First-principles data

the aqueous cleavage of the Ge-H bond of GeH(GeH3)(OH)-H (a cluster model of germanium) by OH⁻, 3 further explicit waters, etchant at 1 mol/L, associative path / LC-ωPBE-D3(BJ)/SMD//B3LYP-D4 (remark: this method missed its lab check; the change with temperature is unreliable; ωB97M-V's barriers for Ge and SiGe are far above those from measured etch rates) / log10 k (Eyring, per bond, k in s⁻¹, 80 °C, 1 M etchant): -5.9
the gas-phase reaction SbMe2(OiPr) → SbMe2 + OiPr / ωB97M-V//PBE0-D3(BJ) (remark: not checked against measurements) / bond dissociation energy at 298 K (as an enthalpy): 295.2 kJ/mol / Gibbs free energy of reaction at 298 K and 1 bar: 242 kJ/mol / Gibbs free energy of reaction at 500 K and 1 bar: 205 kJ/mol / Gibbs free energy of reaction at 700 K and 1 bar: 167 kJ/mol